Simulation summary

the gas-phase protolysis WBr5 + N2H4 → W(NH2NH)Br4 + HBr
functional: r2SCAN-D4//ωB97X-D3(BJ)
remark: the same calculation in ωB97M-V missed its lab check on transition metals' reaction enthalpies; strong spin-orbit coupling is left out
H(products) − H(reactants) at 298 K: -47.2 kJ mol⁻¹